{"formula": "Sc3Cu2Ru", "sg": "P-3m1, no. 164", "xc": "PBE", "ρ_calc [g cm⁻³]": 5.890, "mean nearest-neighbor separation [Å]": 2.775, "a [Å]": 4.577, "lattice constant c [Å]": 5.640, "average distance from Ru to its 8 nearest neighbors [Å]": 2.801, "average distance from Cu to its 8 nearest neighbors [Å]": 2.813}
{"formula": "GaB3P4", "sg": "P-43m, no. 215", "xc": "PBE", "ρ_calc [g cm⁻³]": 3.393, "mean nearest-neighbor separation [Å]": 2.058, "a [Å]": 4.801, "average distance from Ga to its 4 nearest neighbors [Å]": 2.231, "average distance from B to its 4 nearest neighbors [Å]": 2.033}
{"formula": "In2Al3As3P2", "sg": "Imm2", "xc": "PBEsol", "ρ_calc [g cm⁻³]": 4.181, "mean nearest-neighbor separation [Å]": 2.440, "a [Å]": 4.056, "unit-cell parameter b [Å]": 20.39, "lattice constant c [Å]": 5.737, "average distance from P to its 4 nearest neighbors [Å]": 2.435}
{"formula": "spinel CdRh2O4", "xc": "r2SCAN", "ρ_calc [g cm⁻³]": 7.411, "mean nearest-neighbor separation [Å]": 2.075, "a [Å]": 8.816, "average distance from Cd to its 4 nearest neighbors [Å]": 2.186, "experiment": "a = 8.781 Å (spinel)"}
{"formula": "gamma-germanium nitride", "xc": "PBEsol", "ρ_calc [g cm⁻³]": 6.528, "mean nearest-neighbor separation [Å]": 1.924, "a [Å]": 8.230, "average distance from Ge to its 4 nearest neighbors [Å]": 1.961, "experiment": "density = 6.57 g/cm³ (γ, spinel), a = 8.213 Å (γ, spinel)"}
{"formula": "GdFe3", "sg": "R-3m, no. 166", "xc": "PBEsol", "ρ_calc [g cm⁻³]": 9.483, "mean nearest-neighbor separation [Å]": 2.526, "a [Å]": 4.977, "lattice constant c [Å]": 23.86, "average distance from Gd to its 16 nearest neighbors [Å]": 3.008, "experiment": "a = 5.157, c = 24.7 Å (rhombohedral)"}
{"formula": "In2GaAl3P6", "sg": "P31m, no. 157", "xc": "PBE", "ρ_calc [g cm⁻³]": 3.474, "mean nearest-neighbor separation [Å]": 2.408, "a [Å]": 6.907, "lattice constant c [Å]": 6.551, "average distance from Ga to its 4 nearest neighbors [Å]": 2.368, "average distance from In to its 4 nearest neighbors [Å]": 2.546}
{"formula": "Al2InGa3Sb6", "sg": "P31m", "xc": "PBEsol", "ρ_calc [g cm⁻³]": 5.166, "mean nearest-neighbor separation [Å]": 2.665, "a [Å]": 7.561, "lattice constant c [Å]": 7.197, "average distance from In to its 4 nearest neighbors [Å]": 2.801, "average distance from Al to its 4 nearest neighbors [Å]": 2.652}
{"formula": "PtPdNi2Si2Ge2", "sg": "Pm, no. 6", "xc": "PBEsol", "ρ_calc [g cm⁻³]": 9.240, "mean nearest-neighbor separation [Å]": 2.346, "a [Å]": 5.418, "unit-cell parameter b [Å]": 3.480, "lattice constant c [Å]": 5.913, "β (conventional cell) [degrees]": 90.12}
{"formula": "Cu3TaSe3S", "sg": "R3m, no. 160", "xc": "r2SCAN", "ρ_calc [g cm⁻³]": 5.971, "mean nearest-neighbor separation [Å]": 2.364, "a [Å]": 7.894, "lattice constant c [Å]": 9.901, "average distance from S to its 4 nearest neighbors [Å]": 2.320, "average distance from Se to its 4 nearest neighbors [Å]": 2.458}
{"formula": "Ga4AlB3N4As4", "sg": "P3m1, no. 156", "xc": "PBEsol", "ρ_calc [g cm⁻³]": 5.270, "mean nearest-neighbor separation [Å]": 1.846, "a [Å]": 6.733, "lattice constant c [Å]": 5.570, "average distance from Al to the nearest atom [Å]": 1.851, "average distance from B to the nearest atom [Å]": 1.568}
{"formula": "TaNbW2Si8", "sg": "P-1, no. 2", "xc": "r2SCAN", "ρ_calc [g cm⁻³]": 8.582, "mean nearest-neighbor separation [Å]": 2.633, "a [Å]": 4.597, "unit-cell parameter b [Å]": 6.478, "lattice constant c [Å]": 6.501, "average distance from Ta to its 10 nearest neighbors [Å]": 2.664}